* Nd<sub>3</sub>Fe<sub>3</sub>Sc<sub>2</sub>O<sub>12</sub> (space group No. 230): r2SCAN+U volume per atom 13 Å^3/atom